Relaxed structures from a DFT study of an O vacancy near the interface of HfO2/SiO2 on Si(110)

They can include metastable forms and reference structures, such as a clean host or a free molecule. Learned potentials proposed many of the starting structures, and made any amorphous part.

A reaction's end (FH5Hf34O129Si122), relaxed in r2SCAN:
291
Lattice="10.8885 0 0 0 11.549 0 -0.6497 0.8591 35.8661" pbc="T T T"
Si 2.421 5.861 0.16
Si 2.562 9.873 0.247
Si 8.038 6.006 0.285
Si 1.196 7.918 0.311
Si 6.736 7.987 0.267
Si 7.929 10.049 0.345
Si 6.778 3.97 0.352
Si 6.52 0.389 0.526
Si 2.606 2.146 0.477
Si 8.126 2.062 0.523
Si 1.127 3.952 0.539
Si 1.253 0.236 0.572
Si 3.95 5.977 2.079
Si 5.329 7.923 2.189
Si 3.908 9.816 2.226
Si 5.377 4.081 2.281
Si 9.36 5.993 2.279
Si 10.751 7.928 2.285
Si 9.359 9.868 2.276
Si 5.206 0.22 2.405
Si 9.464 2.113 2.424
Si 3.954 2.192 2.385
Si 10.796 0.185 2.476
Si 10.722 4.071 2.452
Si 2.623 6.004 4.119
Si 6.67 0.202 4.246
Si 6.69 4.087 4.234
Si 8.036 6.013 4.217
Si 1.219 7.908 4.214
Si 6.646 7.912 4.168
Si 2.597 9.813 4.21
Si 8.027 9.826 4.22
Si 1.273 0.203 4.343
Si 8.018 2.134 4.268
Si 2.572 2.174 4.283
Si 1.237 4.106 4.314
Si 5.324 4.081 6.149
Si 3.954 6 6.101
Si 9.39 6.008 6.147
Si 5.318 7.917 6.11
Si 3.969 9.838 6.138
Si 5.317 0.22 6.157
Si 10.756 0.212 6.22
Si 9.399 2.148 6.194
Si 3.969 2.155 6.171
Si 10.754 4.087 6.229
Si 10.775 7.914 6.16
Si 9.392 9.831 6.159
Si 6.648 7.918 8.046
Si 1.258 0.217 8.114
Si 6.669 0.227 8.078
Si 2.609 2.151 8.092
Si 8.042 2.151 8.128
Si 1.248 4.074 8.148
Si 6.674 4.072 8.082
Si 2.617 5.985 8.07
Si 8.025 6.009 8.056
Si 1.275 7.93 8.067
Si 8.023 9.839 8.087
Si 2.625 9.852 8.084
Si 9.475 6.039 9.902
Si 3.93 2.143 10.037
Si 9.454 2.161 10.041
Si 5.339 4.045 10.028
Si 3.941 5.947 10.043
Si 5.267 7.902 9.957
Si -0.08 7.958 9.977
Si 9.41 9.851 10.003
Si -0.126 11.773 10.007
Si 5.316 11.769 9.999
Si -0.115 4.106 10.082
Si 3.942 9.851 10.055
Si 6.926 4.057 11.794
Si 8.14 6.027 11.776
Si 6.726 7.889 11.769
Si 2.432 2.221 11.895
Si 1.271 7.899 11.905
Si 8.049 9.819 11.93
Si 6.752 11.801 11.851
Si 8.178 2.089 12.011
Si 2.562 5.966 11.996
Si 2.572 9.871 12.013
Si 1.143 11.745 11.974
Si 1.052 4.093 12.155
Si 5.503 4.306 13.539
Si 5.248 0.549 13.577
Si 4.014 2.536 13.558
Si 5.4 8.083 13.652
H 2.293 0.929 13.82
Si 9.285 5.965 13.803
Si 4.086 6.13 13.791
Si -0.088 7.754 13.788
Si 9.436 9.624 13.845
Si 4.177 10.03 13.76
Si -0.152 11.59 13.975
Si 9.264 1.869 14.163
Si 10.468 3.975 14.185
F 2.611 0.662 14.682
H 5.906 0.824 14.858
H 8.28 6.198 14.878
O 6.33 8.288 14.983
O 3.429 2.994 15.068
O 5.753 4.158 15.21
O 0.79 7.753 15.203
O 3.592 5.649 15.319
O 8.713 9.254 15.285
O 8.235 1.5 15.423
O 3.931 9.807 15.379
O 0.282 4.239 15.682
Si 4.218 4.21 15.848
Si 7.233 9.214 15.94
O 6.832 10.787 16.051
Si 0.937 11.401 16.108
Si 7.588 0.571 16.615
Si 0.881 8.518 16.617
O 0.224 9.998 16.556
O 0.393 1.141 16.892
Si 3.342 9.93 16.859
O 2.398 11.234 16.856
O 2.422 8.608 17.095
Si -0.134 4.469 17.221
O 4.124 4.032 17.43
O 9.397 5.354 17.357
O 7.128 8.517 17.375
O 6.502 1.399 17.511
O 8.746 11.606 17.629
O 0.039 7.808 17.767
O 10.398 3.123 18.032
O 1.059 5.187 18.055
O 4.407 10.006 18.082
Si 0.469 1.864 18.32
O 7.025 5.866 18.627
Si 8.615 5.733 18.699
O 1.931 2.268 18.925
Si 6.496 1.785 19.095
O 8.951 7.309 19.157
Hf 6.82 7.917 19.193
O 7.29 3.15 19.332
Hf 3.636 3.701 19.308
Si 10.472 7.92 19.292
Hf 9.114 11.087 19.477
O -0.097 0.942 19.571
O 4.736 7.924 19.631
Si 4.179 9.503 19.624
O 4.98 2.044 19.722
Si 1.217 5.468 19.665
O 2.805 5.553 19.887
O 7.703 9.594 19.892
O 7.245 0.594 19.952
O 10.374 9.388 19.968
O 8.976 4.969 20.085
O 0.51 6.875 20.106
O 2.684 9.779 20.125
O 0.557 4.257 20.509
O 4.994 4.757 20.474
Hf 6.967 4.534 20.716
O 5.203 10.142 20.7
Hf 1.571 1.465 21.029
O 6.654 6.701 21.005
O 2.963 2.941 21.094
Hf 4.433 6.622 21.384
O 9.014 11.278 21.512
Hf 6.883 10.76 21.586
O 3.133 12.023 21.754
Hf 10.06 4.644 21.926
Hf 4.55 2.091 21.953
O 6.356 3.042 22.045
O 3.045 7.95 22.006
O 0.684 11.193 21.978
O 9.495 7.434 22.089
Hf 2.441 9.991 22.125
Hf 9.952 9.418 22.228
O 8.035 5.011 22.524
O 7.75 9.205 22.597
O 5.618 11.998 22.61
O 9.414 2.863 22.686
O 0.988 2.147 22.803
O 3.372 5.561 22.781
Hf 7.686 7.113 22.812
O 0.905 8.769 22.939
O 0.488 5.534 22.989
O 5.559 7.394 23.086
Hf 10.112 0.867 23.215
Hf 1.747 6.969 23.442
O 3.728 2.877 23.698
Hf 7.543 2.898 23.738
O 3.747 10.013 23.738
O 8.195 0.957 23.865
O 9.761 10.483 23.885
O 5.954 4.672 24.436
Hf 3.988 4.821 24.516
Hf 4.839 8.485 24.603
O 6.246 10.117 24.623
Hf 4.935 11.672 24.559
Hf 1.874 2.286 24.717
O 8.305 6.72 24.747
O 6.021 1.865 24.79
O 3.295 7.106 24.825
O 0.156 1.142 24.996
O 3.095 0.765 25.239
O 2.054 4.267 25.251
O 0.651 6.804 25.355
Hf 8.24 10.54 25.391
O 7.932 3.509 25.636
Hf 7.124 5.437 26.007
O 5.837 7.076 25.984
O 9.672 9.216 25.993
Hf 9.765 7.337 26.117
O 8.843 12.033 26.468
O 3.871 5.401 26.635
O 4.471 9.225 26.586
O 5.225 11.799 26.622
Hf 6.426 2.331 26.733
Hf 1.727 5.668 26.783
O 1.567 2.046 26.87
Hf -0.138 12.067 27.037
O 7.339 9.841 27.065
O 4.38 2.558 27.177
O 8.55 6.134 27.327
Hf 3.223 0.794 27.395
O 6.213 4.262 27.402
Hf 4.432 7.328 27.447
O 1.712 10.833 27.36
O 0.117 4.671 27.555
O 2.417 7.535 27.596
Hf 5.688 10.199 27.902
O -0.163 7.426 27.986
Hf 1.099 9.039 28.256
Hf 4.372 4.172 28.411
O 6.797 1.617 28.51
O -0.46 1.755 28.476
O 2.434 4.553 28.46
O 10.365 10.456 28.463
Hf 1.012 3.042 28.687
O 5.327 8.494 28.924
Hf 9.752 5.676 28.971
O 4.881 6.051 29.018
O 4.265 11.432 29.005
O 2.611 1.836 29.249
O 8.239 4.617 29.721
O 8.023 11.28 29.67
Si 9.495 10.635 29.829
Si 7.293 1.148 29.963
O 0.18 4.344 30.12
O 1.727 8.976 30.066
O 4.667 3.292 30.308
O 9.221 9.16 30.329
Hf 4.087 1.139 30.575
O 8.326 2.184 30.623
Hf 5.345 7.216 30.621
O 9.729 6.727 30.655
O 6.01 0.908 30.91
O -0.482 11.477 30.863
O 7.212 7.545 31.028
Si 8.162 3.736 31.065
Si 8.776 7.895 31.204
O 3.985 8.403 31.365
Si 2.39 8.488 31.479
O 0.429 2.309 31.614
Si 0.047 3.894 31.69
Si 5.181 4.044 31.706
O 4.818 5.592 31.7
O 6.779 3.897 31.877
O 1.797 7.033 31.879
Si -0.224 0.895 32.113
O 9.384 4.072 32.103
O 3.278 11.77 32.107
O 1.102 4.652 32.651
O 1.985 9.5 32.664
O 4.421 3.106 32.816
O 8.983 8.334 32.751
O 9.291 1.129 32.93
Si 2.272 11.021 33.128
O 0.851 11.78 33.105
Si 1.295 6.193 33.156
O -0.169 6.632 33.651
Si 9.592 7.687 34.077
Si 4.369 3.066 34.445
O 2.285 6.41 34.447
Si 8.983 1.169 34.507
O 2.755 10.948 34.688
O 8.16 2.51 34.922
O 2.828 3.076 34.933
O 5.133 4.417 34.95
O 8.444 6.888 34.889
H 5.18 8.822 34.944
O 8.205 11.344 34.904
O 5.056 1.7 35.003
O -0.616 8.843 34.989
O -0.492 1.278 35.246
H -0.473 4.63 35.272

A reaction's end (FH5Hf34O129Si122), relaxed in r2SCAN:
291
Lattice="10.8885 0 0 0 11.549 0 -0.6497 0.8591 35.8661" pbc="T T T"
Si 2.363 5.864 0.17
Si 7.984 6.014 0.25
Si 2.513 9.877 0.25
Si 6.723 3.973 0.327
Si 1.147 7.923 0.315
Si 6.666 7.986 0.253
Si 7.863 10.045 0.334
Si 6.458 0.386 0.519
Si 2.546 2.148 0.452
Si 8.064 2.058 0.504
Si 1.063 3.952 0.524
Si 1.196 0.237 0.56
Si 3.882 5.978 2.079
Si 5.259 7.924 2.178
Si 3.842 9.818 2.229
Si 5.312 4.084 2.256
Si 9.291 5.995 2.256
Si 10.681 7.931 2.274
Si 9.286 9.868 2.266
Si 5.135 0.224 2.395
Si 9.391 2.112 2.41
Si 3.884 2.197 2.366
Si 10.65 4.07 2.433
Si 10.725 0.186 2.456
Si 2.542 6.005 4.112
Si 6.587 0.205 4.239
Si 7.935 2.136 4.25
Si 6.61 4.089 4.213
Si 7.957 6.015 4.195
Si 1.138 7.911 4.206
Si 6.566 7.913 4.158
Si 2.517 9.815 4.206
Si 7.942 9.829 4.206
Si 1.194 0.206 4.323
Si 2.494 2.177 4.265
Si 1.155 4.108 4.299
Si 5.227 0.222 6.149
Si 5.235 4.083 6.124
Si 3.863 6.003 6.094
Si 9.3 6.012 6.131
Si 5.229 7.918 6.098
Si 10.678 7.92 6.141
Si 3.879 9.839 6.141
Si 9.299 9.837 6.145
Si 10.664 0.216 6.187
Si 3.878 2.157 6.161
Si 9.307 2.15 6.177
Si 10.662 4.089 6.209
Si 7.929 6.013 8.041
Si 6.551 7.923 8.036
Si 1.153 0.221 8.08
Si 6.571 0.229 8.074
Si 2.508 2.152 8.081
Si 7.949 2.151 8.113
Si 1.145 4.074 8.129
Si 6.58 4.075 8.054
Si 2.501 5.995 8.051
Si 1.163 7.936 8.051
Si 7.926 9.842 8.076
Si 2.518 9.854 8.082
Si 9.363 6.033 9.9
Si 5.154 7.912 9.939
Si 3.816 2.159 10.038
Si 9.35 2.151 10.031
Si 5.2 4.072 9.964
Si 3.82 5.966 10.017
Si 10.701 7.953 9.967
Si 9.305 9.851 9.995
Si 5.194 11.774 9.984
Si 10.673 11.761 9.976
Si 10.669 4.102 10.063
Si 3.825 9.858 10.064
Si 6.738 4.102 11.737
Si 8.016 6.037 11.774
Si 6.602 7.893 11.757
Si 6.603 11.788 11.847
Si 7.947 2.143 11.923
Si 2.328 2.211 11.908
Si 1.19 7.896 11.879
Si 7.937 9.809 11.925
Si 1.08 11.771 11.915
Si 2.489 5.972 12.005
Si 0.968 4.101 12.12
Si 2.473 9.87 12.052
Si 5.34 4.187 13.52
Si 5.125 0.489 13.619
Si 3.829 2.421 13.629
Si 5.341 8.048 13.693
Si 10.405 11.734 13.652
Si 9.194 5.999 13.788
Si 4.018 6.07 13.826
Si -0.13 7.748 13.774
Si 9.388 9.632 13.811
Si 4.084 9.973 13.819
Si 9.01 1.983 14.027
Si 10.362 3.995 14.104
H 0.163 0.475 14.928
H 5.861 0.733 14.863
H 8.213 6.22 14.888
F 2.345 0.463 14.969
O 6.356 8.339 14.955
O 3.315 2.887 15.161
O 5.663 4.053 15.183
O 0.803 7.646 15.166
O 3.519 5.562 15.348
O 8.756 9.319 15.308
O 8.161 1.535 15.398
O 3.911 9.793 15.467
O 0.219 4.197 15.589
Si 4.154 4.121 15.871
Si 7.269 9.223 15.946
O 0.839 10.112 15.956
O 6.853 10.788 16.122
Si 1.592 11.507 16.27
Si 1.042 8.579 16.455
Si 7.611 0.596 16.626
O 0.698 1.072 16.962
Si 3.529 9.759 17.017
Si -0.109 4.452 17.141
O 2.511 8.481 17.148
O 9.426 5.333 17.343
O 7.202 8.463 17.35
O 2.75 11.148 17.339
O 6.528 1.402 17.549
O 4.137 3.968 17.459
O -0.05 8.307 17.602
O 8.818 11.68 17.617
O 1.085 5.232 17.916
O 10.489 3.087 17.953
O 4.669 9.714 18.164
Si 0.574 1.874 18.347
O 7.093 5.882 18.647
Si 8.686 5.753 18.696
O 2 2.314 18.996
Si 6.545 1.796 19.126
O 9.048 7.339 19.089
Si 10.527 8.064 19.15
Hf 6.888 7.926 19.185
O 7.356 3.154 19.348
Hf 3.693 3.722 19.36
Si 1.289 5.557 19.518
Hf 9.149 11.142 19.481
O -0.029 0.966 19.585
O 4.821 7.811 19.747
Si 4.29 9.385 19.73
O 5.045 2.053 19.776
O 2.868 5.558 19.784
O 0.664 7.031 19.833
O 7.754 9.62 19.871
O 7.29 0.599 19.981
O 10.407 9.456 19.97
O 9.035 5 20.088
O 2.791 9.738 20.144
O 0.601 4.414 20.426
O 5.064 4.771 20.544
Hf 7.05 4.541 20.735
O 5.286 10.044 20.815
O 6.785 6.703 21.03
Hf 1.669 1.44 21.054
O 3.029 2.949 21.149
Hf 4.577 6.616 21.491
O 9.09 11.294 21.521
Hf 6.97 10.752 21.627
O 3.232 12.009 21.766
Hf 10.156 4.655 21.909
Hf 4.636 2.101 21.983
O 0.777 11.178 21.981
O 6.443 3.046 22.066
O 9.622 7.417 22.073
O 3.162 7.946 22.064
Hf 10.057 9.416 22.209
Hf 2.544 9.979 22.151
O 8.137 5.004 22.543
O 7.871 9.191 22.589
O 5.7 12.002 22.622
O 9.503 2.857 22.662
O 1.068 2.134 22.814
O 3.439 5.551 22.83
Hf 7.816 7.111 22.813
O 0.999 8.762 22.941
O 0.581 5.526 22.99
O 5.685 7.382 23.132
Hf 10.19 0.862 23.214
Hf 1.832 6.963 23.472
O 3.798 2.869 23.737
Hf 7.641 2.902 23.744
O 3.83 10.019 23.77
O 8.282 0.961 23.876
O 9.843 10.473 23.878
O 6.02 4.676 24.447
Hf 4.055 4.801 24.557
Hf 4.924 8.487 24.629
O 6.341 10.123 24.604
Hf 5.017 11.675 24.578
Hf 1.941 2.278 24.742
O 6.102 1.869 24.788
O 8.39 6.729 24.76
O 3.378 7.124 24.856
O 0.222 1.133 25.005
O 3.168 0.755 25.26
O 2.109 4.26 25.281
O 0.72 6.798 25.368
Hf 8.329 10.532 25.392
O 8.006 3.513 25.646
Hf 7.194 5.443 26.011
O 5.907 7.075 26.008
O 9.782 9.228 26.012
Hf 9.839 7.343 26.133
O 8.9 12.025 26.481
O 4.559 9.236 26.599
O 5.319 11.802 26.638
Hf 6.487 2.34 26.734
O 3.921 5.405 26.655
Hf 1.779 5.666 26.814
O 1.626 2.033 26.886
O 7.41 9.802 27.046
Hf -0.075 12.058 27.048
O 4.431 2.561 27.167
O 8.612 6.139 27.337
Hf 3.29 0.784 27.41
O 6.264 4.273 27.394
O 1.768 10.83 27.378
Hf 4.492 7.334 27.46
O 0.17 4.656 27.572
O 2.479 7.543 27.615
Hf 5.785 10.197 27.923
O -0.089 7.401 27.996
Hf 1.145 9.037 28.266
Hf 4.43 4.167 28.414
O -0.406 1.743 28.487
O 6.817 1.67 28.534
O 2.488 4.541 28.48
O -0.483 10.448 28.471
Hf 1.061 3.032 28.702
O 5.388 8.496 28.942
Hf 9.793 5.66 28.984
O 4.927 6.049 29.026
O 4.329 11.426 29.014
O 2.656 1.815 29.26
O 8.024 11.288 29.614
O 8.268 4.613 29.73
Si 9.489 10.62 29.807
Si 7.313 1.157 29.969
O 0.21 4.322 30.136
O 1.738 8.974 30.084
O 4.699 3.276 30.305
O 9.153 9.142 30.266
Hf 4.116 1.123 30.594
O 8.356 2.179 30.633
O 9.763 6.735 30.65
Hf 5.362 7.202 30.639
O 6.044 0.899 30.929
O -0.516 11.445 30.874
Si 8.177 3.732 31.074
O 7.23 7.488 31.06
Si 8.785 7.886 31.189
O 3.991 8.384 31.371
Si 2.397 8.474 31.496
O 0.416 2.285 31.634
Si 0.055 3.874 31.706
Si 5.191 4.029 31.708
O 4.821 5.575 31.705
O 6.789 3.884 31.881
O 1.791 7.024 31.892
Si -0.25 0.871 32.12
O 9.394 4.072 32.114
O 3.272 11.762 32.116
O 1.098 4.644 32.67
O 9.015 8.368 32.719
O 1.999 9.486 32.682
O 4.407 3.084 32.798
O 9.257 1.104 32.924
Si 2.262 11.013 33.137
O 0.829 11.752 33.103
Si 1.272 6.191 33.167
O -0.199 6.628 33.648
Si 9.567 7.698 34.06
Si 4.319 3.058 34.429
Si 8.929 1.156 34.496
O 2.251 6.417 34.464
O 2.728 10.954 34.703
O 8.387 6.92 34.847
O 8.104 2.498 34.905
O 2.773 3.074 34.907
O 5.079 4.413 34.925
H 5.109 8.826 34.931
O 8.144 11.336 34.895
O 4.996 1.691 34.993
O 10.238 8.849 34.982
O -0.544 1.268 35.23
H -0.536 4.64 35.254

A reaction's end (FH5Hf34O129Si122), relaxed in r2SCAN:
291
Lattice="10.8885 0 0 0 11.549 0 -0.6497 0.8591 35.8661" pbc="T T T"
Si 2.409 5.851 0.168
Si 8.029 6 0.28
Si 1.187 7.909 0.316
Si 6.723 7.978 0.269
Si 2.554 9.865 0.252
Si 6.769 3.963 0.354
Si 7.916 10.04 0.35
Si 6.508 0.38 0.534
Si 2.597 2.136 0.476
Si 8.113 2.052 0.53
Si 1.116 3.94 0.54
Si 1.243 0.226 0.579
Si 3.936 5.966 2.086
Si 5.315 7.913 2.191
Si 3.895 9.806 2.233
Si 5.364 4.071 2.282
Si 9.349 5.982 2.277
Si 10.739 7.919 2.289
Si 9.345 9.857 2.283
Si 5.193 0.209 2.414
Si 9.45 2.101 2.432
Si 3.941 2.182 2.387
Si 10.783 0.174 2.482
Si 10.709 4.059 2.452
Si 2.607 5.992 4.125
Si 6.675 4.075 4.236
Si 8.022 6.001 4.215
Si 1.203 7.898 4.22
Si 6.631 7.9 4.168
Si 2.581 9.802 4.217
Si 8.012 9.814 4.229
Si 6.654 0.189 4.258
Si 8.001 2.122 4.275
Si 2.557 2.161 4.285
Si 1.221 4.094 4.315
Si 1.257 0.191 4.35
Si 5.306 4.066 6.149
Si 3.936 5.987 6.107
Si 9.373 5.996 6.146
Si 5.3 7.904 6.107
Si 3.949 9.824 6.15
Si 5.301 0.204 6.172
Si 10.739 0.199 6.227
Si 3.953 2.138 6.173
Si 9.381 2.133 6.202
Si 10.736 4.072 6.229
Si 10.756 7.903 6.165
Si 9.373 9.82 6.171
Si 6.63 7.909 8.039
Si 1.232 0.2 8.127
Si 6.649 0.21 8.1
Si 2.59 2.129 8.092
Si 8.026 2.131 8.139
Si 1.232 4.053 8.144
Si 6.66 4.056 8.078
Si 2.592 5.973 8.074
Si 8.005 5.996 8.053
Si 1.249 7.917 8.075
Si 2.6 9.838 8.096
Si 8.008 9.826 8.107
Si 9.454 6.01 9.897
Si 5.249 7.904 9.946
Si 3.906 2.135 10.042
Si 5.308 4.037 10.008
Si 3.926 5.946 10.039
Si -0.109 7.938 9.986
Si 9.386 9.839 10.033
Si -0.128 11.741 10.039
Si 5.292 11.753 10.027
Si 9.433 2.122 10.055
Si -0.14 4.078 10.069
Si 3.911 9.843 10.074
Si 6.742 7.881 11.725
Si 6.89 4.035 11.769
Si 8.112 6.006 11.765
Si 2.366 2.197 11.875
Si 1.248 7.885 11.91
Si 6.717 11.754 11.897
Si 8.123 2.07 12.012
Si 2.551 5.959 11.995
Si 8.081 9.801 12.004
Si 2.537 9.856 12.042
Si 1.135 11.753 12.018
Si 1.028 4.097 12.133
Si 3.982 2.389 13.463
Si 5.453 4.192 13.513
Si 5.192 0.439 13.645
Si 5.457 8.01 13.62
Si 9.255 6.005 13.785
Si 4.097 6.062 13.784
Si -0.063 7.746 13.822
Si 4.159 9.902 13.778
Si 9.53 9.687 13.936
Si -0.14 11.725 14.004
Si 9.203 1.916 14.149
Si 10.427 4.017 14.13
H 5.801 0.86 14.911
H 8.259 6.197 14.878
O 6.474 8.277 14.875
O 3.454 2.852 15.105
O 5.732 4.024 15.188
O 0.874 7.576 15.199
O 3.592 5.546 15.316
O 8.182 1.52 15.418
O 8.783 9.326 15.373
O 4.048 9.524 15.387
H 2.616 2.391 15.508
O 0.304 4.338 15.581
F 1.465 1.825 15.876
Si 4.261 4.167 15.889
Si 7.26 9.226 15.915
O 0.566 10.014 15.998
O 6.798 10.788 16.002
Si 1.081 11.617 16.064
Si 0.975 8.556 16.487
O 2.676 11.349 16.45
Si 7.529 0.577 16.6
Si 3.406 9.95 16.797
Si -0.076 4.408 17.141
O 2.44 8.684 17.165
O 7.069 8.523 17.339
O 4.109 3.937 17.442
O 9.441 5.253 17.383
O 6.439 1.397 17.509
O 0.409 11.962 17.535
O -0.036 8.084 17.639
O 8.659 11.61 17.633
O 10.546 2.936 17.744
O 1.094 5.141 17.993
O 4.4 10.089 18.076
Si 0.484 1.743 18.432
O 7.058 5.883 18.599
Si 8.647 5.734 18.684
O 1.946 2.2 18.999
Si 6.482 1.794 19.094
O 8.988 7.325 19.085
Hf 6.847 7.941 19.173
Si 10.483 8.014 19.185
O 7.271 3.169 19.3
Hf 3.623 3.695 19.364
Hf 9.149 11.163 19.47
Si 1.229 5.51 19.59
O 4.757 7.966 19.614
Si 4.187 9.545 19.606
O -0.225 1.175 19.823
O 4.979 2.05 19.757
O 2.813 5.568 19.848
O 0.56 6.956 19.929
O 7.723 9.626 19.853
O 7.26 0.629 19.959
O 10.376 9.44 19.951
O 8.977 4.984 20.085
O 2.698 9.818 20.137
O 0.549 4.326 20.451
O 5.001 4.78 20.459
Hf 6.974 4.545 20.703
O 5.211 10.182 20.683
O 6.67 6.711 20.983
Hf 1.577 1.488 21.104
O 2.979 2.97 21.145
Hf 4.454 6.65 21.376
O 9.012 11.273 21.52
Hf 6.901 10.763 21.562
O 3.152 12.041 21.823
Hf 10.073 4.643 21.912
Hf 4.572 2.091 21.988
O 6.368 3.061 22.041
O 3.06 7.964 21.998
O 0.704 11.21 22.002
O 9.514 7.433 22.056
Hf 2.461 10.004 22.136
Hf 9.958 9.419 22.205
O 8.054 5.019 22.515
O 7.756 9.194 22.56
O 5.657 12.001 22.622
O 9.419 2.866 22.681
O 3.396 5.575 22.77
Hf 7.707 7.118 22.793
O 0.987 2.192 22.85
O 0.916 8.774 22.928
O 0.507 5.549 22.956
O 5.577 7.402 23.073
Hf 10.114 0.87 23.227
Hf 1.764 6.979 23.434
O 3.74 2.892 23.722
Hf 7.558 2.91 23.736
O 3.777 10.011 23.747
O 8.219 0.975 23.902
O 9.752 10.471 23.874
O 5.967 4.69 24.43
Hf 3.999 4.838 24.515
Hf 4.869 8.484 24.606
O 6.282 10.112 24.63
Hf 4.969 11.665 24.569
Hf 1.896 2.287 24.747
O 8.32 6.754 24.74
O 6.027 1.881 24.783
O 3.315 7.114 24.816
O 0.18 1.117 25.006
O 3.129 0.762 25.255
O 2.064 4.276 25.259
O 0.664 6.803 25.347
Hf 8.271 10.536 25.409
O 7.946 3.522 25.631
Hf 7.142 5.45 25.998
O 5.849 7.08 25.986
O 9.737 9.241 26.016
Hf 9.786 7.354 26.112
O 8.856 12.028 26.492
O 3.877 5.412 26.639
O 4.498 9.234 26.593
O 5.277 11.806 26.632
Hf 6.438 2.343 26.729
Hf 1.733 5.672 26.792
O 1.587 2.041 26.881
Hf -0.118 12.056 27.047
O 7.369 9.801 27.067
O 4.392 2.559 27.179
O 8.571 6.142 27.317
Hf 3.25 0.788 27.404
O 6.217 4.281 27.385
O 1.731 10.832 27.373
Hf 4.447 7.333 27.452
O 0.129 4.659 27.559
O 2.435 7.544 27.596
Hf 5.725 10.193 27.908
O -0.132 7.408 27.977
Hf 1.109 9.038 28.258
Hf 4.386 4.176 28.41
O -0.439 1.746 28.486
O 6.808 1.679 28.524
O 2.447 4.551 28.463
O -0.511 10.448 28.479
Hf 1.027 3.038 28.697
O 5.345 8.495 28.935
Hf 9.762 5.672 28.965
O 4.888 6.054 29.024
O 4.294 11.431 29.008
O 2.626 1.826 29.256
O 8.022 11.303 29.632
O 8.247 4.62 29.72
Si 9.482 10.634 29.826
Si 7.302 1.169 29.962
O 0.189 4.343 30.125
O 1.724 8.968 30.072
O 4.67 3.291 30.309
O 9.158 9.166 30.316
Hf 4.099 1.135 30.581
O 8.341 2.189 30.637
O 9.739 6.741 30.638
Hf 5.344 7.211 30.632
O 6.025 0.915 30.913
O -0.505 11.463 30.877
Si 8.167 3.744 31.069
O 7.211 7.51 31.055
Si 8.771 7.89 31.201
O 3.983 8.4 31.37
Si 2.387 8.484 31.486
O 0.417 2.304 31.615
Si 0.048 3.892 31.693
Si 5.181 4.042 31.708
O 4.807 5.588 31.707
O 6.78 3.904 31.875
O 1.794 7.03 31.89
Si -0.234 0.891 32.118
O 9.387 4.085 32.107
O 3.282 11.767 32.113
O 1.105 4.645 32.657
O 9.002 8.335 32.743
O 1.983 9.5 32.668
O 4.425 3.096 32.817
O 9.284 1.125 32.94
Si 2.27 11.02 33.131
O 0.849 11.781 33.104
Si 1.293 6.187 33.164
O -0.173 6.62 33.66
Si 9.59 7.681 34.075
Si 4.363 3.056 34.446
Si 8.972 1.16 34.514
O 2.281 6.402 34.457
O 2.747 10.946 34.694
O 8.151 2.501 34.931
O 2.82 3.066 34.932
O 8.431 6.889 34.88
H 5.167 8.815 34.946
O 8.192 11.335 34.91
O 5.046 1.69 35.009
O 5.125 4.407 34.952
O -0.622 8.835 34.993
O -0.503 1.262 35.254
H -0.483 4.619 35.272
